| Crystal | Space group | observed | Theory | Remark | ΔEf [eV atom⁻¹] |
|---|---|---|---|---|---|
| PtO2 | Pa-3 | PtO2 (phase not stated): formation enthalpy = -133.98 kJ/mol (298 K) | WC | doubtful: it includes the strain energy of another functional's geometry | -0.59 |
| LaNiCu2 | R3m | - | DFT-LDA | doubtful: it includes the strain energy of another functional's geometry | -0.13 |